C₁₉H₁₃Br₂N₃O₂ (C2/c, no. 15) | r²SCAN+rVV10 | electrons per atom (filled shells, C 2p): 2.7 | band centre from the valence band top (filled shells, C 2p): -5.18 eV | electrons per atom (filled shells, H 1s): 0.7 | band centre from the valence band top (filled shells, H 1s): -6.33 eV | electrons per atom (filled shells, O 2p): 4.7 | band centre from the valence band top (filled shells, O 2p): -3.34 eV
KTlMgBr4 (P21/m) | r²SCAN+rVV10 | electrons per atom (filled shells, K 3p): 6.0 | band centre from the valence band top (filled shells, K 3p): -11.95 eV | electrons per atom (filled shells, Tl 6s): 2.0 | band centre from the valence band top (filled shells, Tl 6s): -3.05 eV | electrons per atom (filled shells, Tl 6p): 0.8 | electrons per atom (filled shells, Br 4p): 5.6
Ba₄Ir₃Ag (Pm, no. 6) | DFT-r2SCAN | electrons per atom (filled shells, Ba 5p): 6.0 | band centre from the Fermi level (filled shells, Ba 5p): -13.75 eV | electrons per atom (filled shells, Ir 5d): 8.4 | band centre from the Fermi level (filled shells, Ir 5d): -2.05 eV | electrons per atom (filled shells, Ag 4d): 9.9 | band centre from the Fermi level (filled shells, Ag 4d): -4.98 eV
ordered TlTe₀.₅S₁.₅ (Pnma, no. 62) | r²SCAN+rVV10 | electrons per atom (filled shells, Tl 6s): 1.9 | band centre from the valence band top (filled shells, Tl 6s): -4.32 eV | electrons per atom (filled shells, Tl 6p): 1.0 | electrons per atom (filled shells, Te 5s): 1.8 | band centre from the valence band top (filled shells, Te 5s): -12.02 eV | electrons per atom (filled shells, Te 5p): 3.2
Ba₂AgZn₄In₃ (P-4m2, no. 115) | DFT-r2SCAN | electrons per atom (filled shells, Ba 5p): 6.0 | band centre from the Fermi level (filled shells, Ba 5p): -13.67 eV | electrons per atom (filled shells, Ag 4d): 9.9 | band centre from the Fermi level (filled shells, Ag 4d): -4.91 eV | electrons per atom (filled shells, Zn 3d): 10 | band centre from the Fermi level (filled shells, Zn 3d): -7.36 eV
Ti5C3As2 (R-3m) | DFT-r2SCAN | electrons per atom (filled shells, Ti 3d): 2.8 | band centre from the Fermi level (filled shells, Ti 3d): -2.82 eV | electrons per atom (filled shells, C 2p): 3.4 | band centre from the Fermi level (filled shells, C 2p): -3.39 eV | electrons per atom (filled shells, As 4s): 1.6 | band centre from the Fermi level (filled shells, As 4s): -11.39 eV
C₂₂H₁₉NOSe (P1, no. 1) | r²SCAN+rVV10 | electrons per atom (filled shells, C 2p): 2.8 | band centre from the valence band top (filled shells, C 2p): -5.04 eV | electrons per atom (filled shells, H 1s): 0.7 | band centre from the valence band top (filled shells, H 1s): -5.92 eV | electrons per atom (filled shells, O 2p): 4.6 | band centre from the valence band top (filled shells, O 2p): -4.01 eV
La₆Y₅Sc (Immm, no. 71) | DFT-r2SCAN | electrons per atom (filled shells, Sc 3d): 1.5 | band centre from the Fermi level (filled shells, Sc 3d): -0.64 eV
Tl₂Pb₂Ge₂O₇ (P-3m1, no. 164) | DFT-r2SCAN | electrons per atom (filled shells, O 2p): 5.0 | band centre from the valence band top (filled shells, O 2p): -2.29 eV
CsYbSe₂ (P6₃/mmc, no. 194) | r²SCAN+rVV10 | electrons per atom (filled shells, Cs 5p): 5.9 | band centre from the Fermi level (filled shells, Cs 5p): -8.41 eV | electrons per atom (filled shells, Yb 5d): 1.9 | electrons per atom (filled shells, Yb 4f): 13.3 | band centre from the Fermi level (filled shells, Yb 4f): -1.53 eV | electrons per atom (filled shells, Se 4p): 4.8
K₂Y₂HfSe₆ (C2/m, no. 12) | r²SCAN+rVV10 | electrons per atom (filled shells, K 3p): 6.0 | band centre from the valence band top (filled shells, K 3p): -13.38 eV | electrons per atom (filled shells, Y 4d): 1.8 | electrons per atom (filled shells, Hf 5d): 2.6 | electrons per atom (filled shells, Se 4p): 4.8 | band centre from the valence band top (filled shells, Se 4p): -1.84 eV
ordered Na₀.₈Li₀.₂Br (R-3m, no. 166) | r²SCAN+rVV10 | electrons per atom (filled shells, Br 4p): 5.7 | band centre from the valence band top (filled shells, Br 4p): -0.98 eV
C4H14Al2N2O10P2 (P21/c) | r²SCAN+rVV10 | electrons per atom (filled shells, C 2p): 2.9 | band centre from the valence band top (filled shells, C 2p): -4.83 eV | electrons per atom (filled shells, P 3p): 1.1 | band centre from the valence band top (filled shells, P 3p): -4.82 eV | electrons per atom (filled shells, O 2p): 5.1 | band centre from the valence band top (filled shells, O 2p): -2.64 eV
HfTaGa6 (P4/mmm) | DFT-r2SCAN | electrons per atom (filled shells, Hf 5d): 3.4 | band centre from the Fermi level (filled shells, Hf 5d): -2.64 eV | electrons per atom (filled shells, Ta 5d): 4.3 | band centre from the Fermi level (filled shells, Ta 5d): -2.67 eV | electrons per atom (filled shells, Ga 4s): 1.0 | band centre from the Fermi level (filled shells, Ga 4s): -6.84 eV
Co2Fe3Ti(PO4)6 (R3) | r²SCAN+U | electrons per atom (filled shells, P 3p): 1.0 | band centre from the valence band top (filled shells, P 3p): -5.22 eV | electrons per atom (filled shells, O 2p): 5.1 | band centre from the valence band top (filled shells, O 2p): -3.02 eV
SrAgAu₂In (I-4m2, no. 119) | DFT-r2SCAN | electrons per atom (filled shells, In 5p): 2.4 | band centre from the Fermi level (filled shells, In 5p): -3.02 eV
RbSrMnI₅ (C2/c, no. 15) | r²SCAN+U+rVV10 | electrons per atom (filled shells, Rb 4p): 6.0 | band centre from the valence band top (filled shells, Rb 4p): -9.85 eV | electrons per atom (filled shells, Mn 3d): 5.3 | band centre from the valence band top (filled shells, Mn 3d): -3.47 eV | electrons per atom (filled shells, I 5p): 5.7 | band centre from the valence band top (filled shells, I 5p): -1.10 eV
SrYAgS3 (Pnma) | DFT-r2SCAN | electrons per atom (filled shells, Ag 4d): 9.7 | band centre from the valence band top (filled shells, Ag 4d): -3.87 eV | electrons per atom (filled shells, Y 4d): 1.8 | electrons per atom (filled shells, S 3p): 5.0 | band centre from the valence band top (filled shells, S 3p): -2.27 eV
Bi₂Se (P-3m1, no. 164) | r²SCAN+rVV10 | electrons per atom (filled shells, Bi 6s): 1.9 | band centre from the Fermi level (filled shells, Bi 6s): -10.41 eV | electrons per atom (filled shells, Bi 6p): 2.8 | band centre from the Fermi level (filled shells, Bi 6p): -2.54 eV | electrons per atom (filled shells, Se 4p): 4.6 | band centre from the Fermi level (filled shells, Se 4p): -2.42 eV
CuSn(SO4)2 (P-1) | r²SCAN+U | electrons per atom (filled shells, S 3p): 1.2 | band centre from the valence band top (filled shells, S 3p): -6.39 eV | electrons per atom (filled shells, O 2p): 4.9 | band centre from the valence band top (filled shells, O 2p): -3.15 eV
RbAgThTe₃ (Cmcm, no. 63) | r²SCAN+rVV10 | electrons per atom (filled shells, Rb 4p): 6.0 | band centre from the valence band top (filled shells, Rb 4p): -11.03 eV | electrons per atom (filled shells, Ag 4d): 9.9 | band centre from the valence band top (filled shells, Ag 4d): -3.96 eV | electrons per atom (filled shells, Th 6d): 2.5 | electrons per atom (filled shells, Th 5f): 0.6
Hf₃Pd₂Ga₄ (C2/m, no. 12) | DFT-r2SCAN | electrons per atom (filled shells, Ga 4p): 2.3 | band centre from the Fermi level (filled shells, Ga 4p): -3.40 eV
C₂₁H₂₁OP (R3, no. 146) | r²SCAN+rVV10 | electrons per atom (filled shells, C 2p): 3.0 | band centre from the valence band top (filled shells, C 2p): -4.16 eV | electrons per atom (filled shells, H 1s): 0.7 | band centre from the valence band top (filled shells, H 1s): -5.18 eV | electrons per atom (filled shells, P 3p): 1.7 | band centre from the valence band top (filled shells, P 3p): -4.62 eV
NiRhCuIn (F-43m, no. 216) | DFT-r2SCAN | electrons per atom (filled shells, Ni 3d): 9.0 | band centre from the Fermi level (filled shells, Ni 3d): -1.32 eV | electrons per atom (filled shells, Rh 4d): 8.6 | band centre from the Fermi level (filled shells, Rh 4d): -2.21 eV | electrons per atom (filled shells, Cu 3d): 9.7 | band centre from the Fermi level (filled shells, Cu 3d): -2.46 eV